First-principles data

Crystal  Symmetry  Functional  Remark  Magnetic moment per atom [μB per atom]
Mn3IrAl2 intermetallic  Amm2  r2SCAN  -  0.00
Ta2WC2 (tantalum tungsten carbide)  I4/mmm  PBEsol  -  0.00
TlAuSe2 (thallium gold selenide)  P4/mbm  r2SCAN+rVV10  -  0.00
BaMo4Sb12 (barium molybdenum antimonide)  Im-3  r2SCAN  -  0.58
MgNi2O4 (magnesium nickel oxide)  I41/amd  r2SCAN+U  -  0.29
ZnBeSe2  Pna21  r2SCAN  -  0.00
ordered Mg0.5Zn0.5Sb  P42/mmc  r2SCAN+rVV10  -  0.00
Ga6B (gallium boride)  Pma2  r2SCAN  -  0.00
Li2Ni3O5 (lithium nickel oxide)  C2/m  r2SCAN+U  the magnetic order is undecided  0.20
BaNiTe3 (barium nickel telluride)  C2/m  r2SCAN  the magnetic order is undecided  0.04
InCr2BS6  P42/nnm  r2SCAN+rVV10  -  0.00
Pt2Au2IrO5  Pm  r2SCAN  the magnetic order is undecided  0.01
La2NiInO6 (lanthanum nickel indium oxide)  P21/c  r2SCAN+U  the magnetic order is undecided  0.10
BaIn2AlSn intermetallic  I4mm  r2SCAN  -  0.00
BeAl2SiN4  Pc  HSE06  -  0.00
Rb3Au3Bi2  R-3m  r2SCANh  -  0.00
CrTa18Nb4VS16  Pm  r2SCAN+rVV10  the magnetic order is undecided  0.02
Be2GeON2  Cmc21  r2SCAN  -  0.00
SrRu2O4 (strontium ruthenium oxide)  I4/mmm  r2SCAN  -  0.00
Ca7B2 (calcium boride)  C2/m  r2SCAN  -  0.00
AlGe (aluminum germanide)  Cmcm  r2SCAN  -  0.00
AuHfTiO5 (gold hafnium titanium oxide)  Cmm2  r2SCAN+U  -  0.00
NiSe (nickel selenide)  C2/m  r2SCAN+rVV10  -  0.00
CoIr intermetallic  P63/mmc  r2SCAN  -  1.33
Mn8Si (manganese silicide)  P21/m  r2SCAN  -  0.13
NbPdS3 (niobium palladium sulfide)  P2/m  r2SCAN+rVV10  the magnetic order is undecided  0.02
CaRhAl intermetallic  Cmcm  r2SCAN  -  0.00
antifluorite dicalcium silicide  -  LAK  -  0.00
Cr2RuS5 (chromium ruthenium sulfide)  C2/c  r2SCAN+rVV10  the magnetic order is undecided  0.15
Cs2KCr3H12 (cesium potassium chromium hydride)  Pmna  r2SCANh  the magnetic order is undecided  0.17
NiAu2As2  P-3m1  r2SCAN+rVV10  -  0.00
Mn4B3N  P-6m2  r2SCAN  -  0.00